compound; symmetry; case; method; remark; result
trigonal ordered In0.25Al0.75Sb0.5P0.5; No. 156; uniaxial ε_[1-100] = +1.5%, ε_⊥ = 0; PET-MAD-S 1.6 (machine-learned potential); without LO-TO splitting; ω_max(Γ) 422 1/cm
orthorhombic Al3N2P; No. 44; biaxial ε_∥ = +1.6%, (001) plane; DFT (PBEsol); without LO-TO splitting; ω_max(Γ) 646 1/cm
tetragonal Pd-Cd compound PdCd; No. 123; -; r2SCAN meta-GGA; -; "N(E) within ~0.2 eV of E_F 0.253 states/eV per atom; Fermi-surface average of v_F 10.97 10⁵ m/s; direction-averaged Drude plasma frequency 7.200 eV; ω_p (basal plane) 6.339 eV; unscreened plasma frequency along c 8.670 eV; direction-averaged ρλ 11.72 10⁻¹⁶ Ω m²"
orthorhombic Mn-Mo compound Mn3Mo; No. 71; biaxial ε_∥ = -1.6%, (001) plane; DFT (PBEsol); -; "maximum first-shell Mo–neighbour separation r_max 3.006 Å; perpendicular strain ε_⊥ along the (001) normal 1.669 %"
hexagonal HfNbN2 (hafnium niobium nitride); No. 194; -; DFT (PBEsol); -; "density ρ 11.38 g/cm^3; mean nearest-neighbour (NN) spacing 2.217 Å; lattice parameter a 3.062 Å; lattice parameter c 10.76 Å; average of the 6 shortest interatomic distances from the Nb site 2.213 Å"
Mn4Co4BiSb3; P-43m; -; AM05; -; magnetic moment per atom 1.00 μB per atom
tetragonal Mg-Ti-Rh compound MgTi2Rh3; No. 123; -; r2SCAN meta-GGA; -; "N(E) within ~0.2 eV of E_F 0.695 states/eV per atom; direction-averaged Drude plasma frequency 3.478 eV; ω_p (basal plane) 4.014 eV; unscreened plasma frequency along c 2.018 eV; direction-averaged ρλ 14.83 10⁻¹⁶ Ω m²; resistivity–mean free path product in the basal plane 11.09 10⁻¹⁶ Ω m²"
trigonal LaHfNbO6 (lanthanum hafnium niobium oxide); No. 163; (0001)-plane biaxial strain: +1%, cell clamped out of plane; r²SCAN+D3(BJ)-ATM; without LO-TO splitting; ω_max(Γ) 709 1/cm